Simulation summary

otherwise clean 2×1-reconstructed Si(001) with one Ge atom at the closest like top site that shares no bond with the site, reaction PH2* → PH* + H* (decomposition of an adsorbed fragment; the group's H moves to a surface Si atom that is two bonds from its site, and its P atom bonds to a surface Ge atom that is two bonds from its site) at the two atoms of one dimer (Si-PH2 and Si-H), 2.36 nm² cell; r2SCAN+rVV10 (remark: this method missed its lab check on barriers; a bare dimer is flat rather than buckled in some state; a spin crossing wasn't calculated; its electronic state is in doubt); reverse barrier 0.95 eV
an As dangling bond (backed by one Al, one Ga and one In) near the interface of Al2O3 on As-terminated In0.5Ga0.5As(001), 1.1 Å into the In0.5Ga0.5As from interface 1, the upper As-terminated (001) face of In0.5Ga0.5As against Al2O3, total charge 0, reaction: As-H → bare As + H on a nearby anion; r²SCAN (remark: one path at one site in one model; the end is hardly a minimum; not checked against measurements); reverse barrier 0.02 eV; reaction energy (final less initial state) 0.83 eV
β-Si<sub>3</sub>N<sub>4</sub>(0001) with 6.0 × 10¹⁴ NH<sub>2</sub>/cm² and 6.0 × 10¹⁴ NH/cm², etch step (*N)2(*NH)SiBr + H2O(g) → (*N)2SiBr(OH)···*NH2 (H2O adding across the Si-N back bond (to *NH)), 1.50 nm² cell; rev-vdW-DF2//r2SCAN+rVV10 (remark: r2SCAN+rVV10 missed its lab check on barriers; a lower path may exist; other bonds change too; the product isn't quite the equation's); reverse barrier 2.53 eV
otherwise H-covered Si(001)-2×1, reaction SiH3* + H* → SiH2* + H2(g) (elimination from an adsorbed fragment; the group's H leaves with the other site's H) at the two atoms of one dimer (Si-SiH3 and Si-H), 2.36 nm² cell; rev-vdW-DF2//r2SCAN+rVV10 (remark: not checked against measurements; the path's product lies well above the lowest); reverse barrier (from the adsorbed products) 0.00 eV
a Si dangling bond (backed by three O) near the interface of SiO2 on Si0.5Ge0.5(001) strained to Si, 3.6 Å into the amorphous SiO2 from interface 2, total charge 0, reaction: Si• + H2O → Si-OH + H; HISS (remark: one path at one site in one model; an end point may not be fully relaxed; more than one step, with one saddle converged; the path dips below its end; not checked against measurements); reverse barrier 1.00 eV
Cl-covered Ge(111), reaction SiH3(g) + Cl* → SiH3Cl(g) (abstraction by a radical) at a surface Ge atom, 1.25 nm² cell; HSE06-D3(BJ)//r2SCAN+rVV10 with a ωB97M-V cluster correction (remark: r2SCAN+rVV10 missed its lab check on barriers; its electronic state is in doubt); reverse barrier (from the adsorbed products) 1.58 eV; overall barrier (largest rise from any state to a later one, desorption included) 0.37 eV
α-cristobalite SiO2(101) with 4.9 single silanols per nm², reaction O-Hf(NEtMe)3* + AcOH → O-Hf(NEtMe)2(OAc)* + HNEtMe (co-reactant's ligand exchange; following O-H* + Hf(NEtMe)4 → O-Hf(NEtMe)3* + HNEtMe; the grafted Hf is bonded to one O and one OH of the surface), 1.63 nm² cell; r2SCAN+rVV10 (remark: this method missed its lab check on barriers; a higher saddle may lie on the way; other bonds change too; the saddle may be that of another motion); reverse barrier (from the adsorbed products) 1.44 eV
clean a-InGaZnO<sub>4</sub>, etch step *GaF2 + HF(g) → *GaF2-F + H (on 1 O) (HF splitting its H-F bond; once the site has reacted with 2 HF), 1.16 nm² cell; r2SCAN+rVV10 (remark: not checked against measurements; a lower path may exist; a surface atom is also pulled from its site; one patch of a glass that a learned potential made; other bonds change too; the product isn't quite the equation's); reverse barrier 0.50 eV
Si₂O≡Si• centre near the interface of SiO<sub>2</sub> on Si<sub>0.75</sub>Ge<sub>0.25</sub>(001) pseudomorphically strained to Si, 0.7 Å into the Si0.75Ge0.25 from interface 2, total charge 0, reaction: Si-H + H′2 → Si-H′ + HH′; RPBE (remark: one path at one site in one model; the products have a lower arrangement; the same calculation in HSE06 missed its lab check); reverse barrier 1.34 eV; reaction energy (final less initial state) 0.00 eV
undercoordinated In with one dangling bond, two bonds to As and one to O near the interface of HfO<sub>2</sub>-capped, In-terminated InAs(001), 0.3 Å into the InAs from interface 1, the upper cation-terminated (001) face of InAs against HfO2, total charge 0, reaction: In• + HF → In-F + H; HISS (remark: one path at one site in one model; the released atom ends up bonded, not free; not checked against measurements); reverse barrier 0.95 eV
V_O near the interface of HfO<sub>2</sub>/SiO<sub>2</sub> on Si<sub>0.75</sub>Ge<sub>0.25</sub>(001) pseudomorphically strained to Si, 2.6 Å into the amorphous SiO2 from interface 1, the upper (001) face of Si0.75Ge0.25 against SiO2, total charge 0, reaction: among the atoms of Si-Si + H2, a step that breaks H-H and forms Hf-O, Si-H and Si-H; RPBE (remark: one path at one site in one model; a more direct path may be much lower; not checked against measurements); reverse barrier 3.62 eV
amorphous HfO<sub>2</sub> with 6.7 OH groups per square nanometer, reaction O-H* + MoO2Cl2 → O-MoO2Cl* + HCl (first ligand exchange), 1.19 nm² cell; ωB97M-V//r2SCAN+rVV10 (remark: r2SCAN+rVV10 missed its lab check on barriers; one patch of a glass that a learned potential made; other bonds change too; the saddle may be that of another motion); reverse barrier (from the adsorbed products) 0.24 eV; overall barrier (largest rise from any state to a later one, desorption included) 1.32 eV
adsorbate-free c(4×4)β GaAs(001), reaction Si2H6(g) → SiH3* + SiH3* (dissociative adsorption) at the two atoms of one dimer (bare As and bare As), the dimer is the middle one of its block, 1.28 nm² cell; rev-vdW-DF2//r2SCAN+rVV10 (remark: r2SCAN+rVV10 missed its lab check on barriers; other bonds change too); reverse barrier 0.83 eV
hydroxylated anatase TiO<sub>2</sub>(001), with 4.7 terminal OH per nm², etch step *Ti + *OH + HF(g) + H2O(g) → *Ti-F + H2O(g) + H2O(g) (HF turning OH into H2O, with H2O as the proton's relay), 1.28 nm² cell; RPBE//r2SCAN+rVV10 (remark: not checked against measurements; other bonds change too); reverse barrier (from the adsorbed products) 0.44 eV; overall barrier (largest rise from any state to a later one, desorption included) 0.89 eV
normal O site near the interface of an amorphous HfO<sub>2</sub> film on amorphous In<sub>2</sub>O<sub>3</sub>, 5.5 Å into the amorphous HfO2 from interface 2, total charge +1, reaction: O-H → H on another O, sought towards the channel's middle; HSE06 (remark: one path at one site in one model; not checked against measurements); reverse barrier 0.12 eV
V_N near the Al<sub>2</sub>O<sub>3</sub>/GaN(0001) interface, 4.1 Å into the GaN from interface 1, the Ga face, (0001), of GaN against Al2O3, total charge +2, reaction: H in the N vacancy → the vacancy + H on a nearby anion; r²SCAN (remark: one path at one site in one model; the products have a lower arrangement; not checked against measurements); reverse barrier 0.92 eV; reaction energy (final less initial state) 1.35 eV